According to DFT-LDA, GaAlO3 (Imma) (at 9 GPa) has a crystallographic density Dx of 5.595 g/cm3, a ⟨dNN⟩ of 1.814 angstrom and an avg. NN distance at the Ga site (12 neighbors) of 2.479 angstrom.
At the DFT (PBE) level, CdGeSi2O7 (C2, monoclinic) (remark: doubtful) shows a mh* (harmonic average over directions) of 2.551 m0.
At the DFT-LDA level, wurtzite ZnS (+1.6% [11-20] uniaxial strain) shows a ΔE vs. the undeformed cell of 1.337 meV per atom and a longitudinal stress in uniaxial tension (+) or compression (−) of 1.407 GPa.
At the DFT (PBEsol) level, NbP (Fm-3m, cubic) shows an average volume per atom of 15.8 Å3/atom.
At the DFT (PBEsol) level, B2 NiSi (Pm-3m, cubic) shows an electronic density of states near the Fermi level (within about 0.2 eV) of 0.329 states/eV per atom and a mean Fermi speed of 6.726 10⁵ m/s.
At the DFT (PBE) level, Mg2SnSiO6 (R3, rhombohedral) (+1.2% [0001] uniaxial strain) shows an average lateral strain of -0.168 %.
According to GW (G0W0 from PBE), Cd2ZnSeTe2 (P3m1) has a computed band gap Eg of 0.96 eV.
According to HSE06@PBE, WMoTe4 (P-3m1) has a computed direct band gap of 1.451 eV.